formula & space group & case & functional & result \\
\hline
Co4P4Se3S & R3 & +3% biaxial strain in the (11-20) plane, other dimensions held & PET-OMAD-S (machine-learned potential) & E_strained − E_unstrained 26.63 meV/atom; mean in-plane normal stress in the tension-positive convention 9.723 GPa \\
MgHfPb₂O₆ & No. 216 & - & r2SCAN+rVV10 & E_form -1.90 eV/atom \\